HSE06+rVV10 on r²SCAN+rVV10 geometries predicts that a lone Ga adatom on suspended monolayer graphene with a Stone-Wales defect (remark: not checked against measurements) has a permeation barrier across the sheet, referenced to the landing site of 5.48 eV.

r²SCAN+rVV10 gives single Pd adatom on a free-standing pristine 1T-HfS<sub>2</sub> monolayer (remark: not checked against measurements; may not be converged) a permeation barrier across the sheet, referenced to the landing site of 2.85 eV.

HSE06+rVV10 on r²SCAN+rVV10 geometries gives one Ti adatom on free-standing monolayer 1H-MoS<sub>2</sub> with a 21.8° pentagon/heptagon tilt grain boundary (Mo-Mo bonded) (remark: not checked against measurements; assumes that the spin changes freely; leaving the opening costs more) a permeation barrier across the sheet, referenced to the landing site of 1.11 eV.

RPBE on r²SCAN+rVV10 geometries predicts that one W atom on a free-standing 1H-MoSe<sub>2</sub> monolayer with a top-bottom Se vacancy pair at the closest possible separation (remark: not checked against measurements; leaving the opening costs more) has a permeation barrier across the sheet, referenced to the landing site of 2.49 eV.

r²SCAN+rVV10 gives single Fe atom on freestanding pristine monolayer InSe (remark: not checked against measurements; may not be converged; a trap on the path costs more to leave; assumes that the spin changes freely) a permeation barrier across the sheet, referenced to the landing site of 0.33 eV.

rev-vdW-DF2 on r²SCAN+rVV10 geometries gives one Nb adatom on free-standing monolayer 1H-MoS<sub>2</sub> with a 21.8° pentagon/heptagon tilt grain boundary (Mo-Mo bonded) (remark: not checked against measurements; leaving the opening costs more) a permeation barrier across the sheet, referenced to the landing site of 1.07 eV.

RPBE on r²SCAN+rVV10 geometries gives one Li atom on free-standing monolayer 1H-WS2 with one W vacancy (remark: not checked against measurements; a trap on the path costs more to leave; leaving the opening costs more) a permeation barrier across the sheet, referenced to the landing site of 0.03 eV.

RPBE on r²SCAN+rVV10 geometries gives single Al atom on freestanding 1H-MoTe<sub>2</sub> monolayer with one Te vacancy in the top Te layer (remark: not checked against measurements) an E<sub>a</sub> for penetration of the sheet from above, from the landing site of 3.06 eV and a permeation barrier through the sheet from the lower side, relative to the adsorption site where the atom lands of 1.26 eV.

HSE06+rVV10 on r²SCAN+rVV10 geometries predicts that Co adatom on a free-standing 1T-HfS<sub>2</sub> monolayer containing a single top-layer S vacancy (remark: not checked against measurements) has an E<sub>a</sub> for penetration of the sheet from above, from the landing site of 1.81 eV and a permeation barrier through the sheet from the lower side, relative to the adsorption site where the atom lands of 1.72 eV.

r²SCAN+rVV10 predicts that Pd adatom on a free-standing 1T-SnS<sub>2</sub> monolayer containing a single top-layer S vacancy (remark: not checked against measurements; from below, a trap on the path costs more to leave) has an E<sub>a</sub> for penetration of the sheet from above, from the landing site of 1.38 eV and a permeation barrier through the sheet from the lower side, relative to the adsorption site where the atom lands of 1.17 eV.

rev-vdW-DF2 on r²SCAN+rVV10 geometries gives lone Cr atom on a free-standing 1H-MoS<sub>2</sub> sheet, one layer thick, with Re substituting for one Mo (remark: not checked against measurements; the top is a crossing of two electronic states; assumes that the spin changes freely) a permeation barrier across the sheet, referenced to the landing site of 1.06 eV.

HSE06+rVV10 on r²SCAN+rVV10 geometries predicts that individual Sb atom on free-standing graphene with a pore-6 defect (six atoms of one ring removed), its 6 edge atoms each decorated with a single H (remark: not checked against measurements; assumes that the spin changes freely) has a permeation barrier across the sheet, referenced to the landing site of 1.62 eV.